{"formula": "amorphous InGaZnO4 of low density (4.75 g/cm³)", "case": "O atom (bonded to 1 In and 2 Ga; 2.80 Å from the defect) at an O vacancy holding one H (charge +1; as H on metal; the missing O was bonded to 2 In and 1 Ga; nearest metals Ga at 1.8 Å, In at 2.3 Å, In at 2.7 Å, Zn at 3.2 Å and In at 3.5 Å)", "xc": "DFT-r2SCAN", "remark": "not checked against measurements; a learned potential made the glass; without the cell's charged background, about 0.2 eV higher per unit of positive charge; with the core hole its sign may differ", "initial-state chemical shift of the O 1s binding energy from its mean in the defect-free film [eV]": 0.29, "initial-state ΔBE(O 1s) vs. the same atom without the defect [eV]": 0.14}
{"formula": "baddeleyite (ZrO2)", "case": "vacancy on the oxygen sublattice complexed with nitrogen at the oxygen position (VO–NO), in its lowest form at each charge", "xc": "DFT-r2SCAN", "remark": "not checked against measurements", "trap level E_t − E_v (+1/0) [eV]": 3.20, "pressure coefficient of ε(+1/0) − E_V [meV/GPa]": 0, "pressure coefficient of E_C − ε(+1/0) [meV/GPa]": 1}
{"formula": "anatase TiO2 with 1 Ge for Ti in 8 formula units", "case": "stress-free", "xc": "DFT-PBEsol", "remark": "the same calculation in r2SCAN+rVV10 missed its lab check; these methods wrongly put other TiO2 phases below rutile", "E_rel (rutile reference) [meV per formula unit]": -41.1}
{"formula": "H2_i molecule in a-In-Ga-Zn-O at an In:Ga:Zn atomic ratio of 10:1:1", "xc": "DFT-r2SCAN", "remark": "a learned potential made the glass; not checked against measurements", "standard deviation over void-adjacent sites of the lowest single-step barrier for H2 dissociation into a metal-bound H and a hydroxyl in charge state 0 [eV]": 0.14, "σ(min. single-hop E_a) over void-adjacent sites (H2 migration, q = 0) [eV]": 0.25}
{"formula": "a-Si3N4 surface bearing 4.3 NH2 groups and 4.3 NH groups per nm²", "case": "reaction N-H* + GeH4 → N-GeH3* + H2, 1.16 nm² cell, gas at 10 Pa", "xc": "transition-state theory on rev-vdW-DF2//r²SCAN+rVV10", "remark": "this method missed its lab check on sticking probabilities; its edge-sharing tetrahedra may be unusually reactive; one patch of a glass that a learned potential made; the slab has a lower form", "Arrhenius activation energy E_a with the adsorbed state as initial state, T = 250 °C [eV]": 1.76, "log10 of the surface reaction rate constant relative to the adsorbed state, k in s⁻¹, T = 250 °C": -5.8, "log10(k_−1/s⁻¹) for the reverse step at 250 °C": -5.9, "log10 of the reactive uptake coefficient at 250 °C": -18.5}
{"formula": "antipolar orthorhombic (Pbca) ZrO2 with Y on 12.5% of the cation sites, Ce on 6.25% of the cation sites and compensating vacancies on 3.12% of the O sites", "case": "stress-free, one quasi-random Zr26Y4Ce2O62 cell", "xc": "r²SCAN+rVV10", "remark": "the antipolar phase is strongly distorted", "average Bader charge per Y atom [e]": 2.25, "average Bader charge per Zr atom [e]": 2.68, "average Bader charge per Ce atom [e]": 2.41, "average Bader charge per O atom [e]": -1.35}
{"formula": "thermal ALD of PtSi on Si-terminated PtSi(011) (axes b < a < c) from Pt(PF3)4, then SiH3Cl", "case": "doses: 10 Pa for 2 s then 100 Pa for 10 s, with 5 s purges", "xc": "a mean-field microkinetic model on optB88-vdW//rev-vdW-DF2 (worse than guessing on published processes)", "remark": "this model missed its lab check; growth from the precursor alone may be false; some by-products' volatility is assumed; saturation is unsure, as dense layers rebuild the surface; unlimited, CVD-like growth from an endless supply of gas, off the film's composition, with solid PtP2 favoured", "net Pt growth per cycle at 300 °C [atoms/nm²]": 6.2, "net Si growth per cycle at 300 °C [atoms/nm²]": 0.23}
{"formula": "perovskite (SrTiO3)_8 cell with 1 Sr missing and W occupying 1 of the Ti positions", "case": "lowest arrangement found, stress-free, space group R3, pseudocubic axes a ≤ b ≤ c, single domain at 0 K and fixed strain", "xc": "DFT-PBEsol", "remark": "the same calculation in r2SCAN+rVV10 missed its lab check; the cell is polar, so this may be a frozen ferroelectric's response; omits the quantum motion that keeps real SrTiO3 non-polar", "Tr(ε_static)/3": 117, "static dielectric constant ε_0 in the a direction": 117, "static dielectric tensor component ε_bb": 117, "static dielectric constant along c": 117}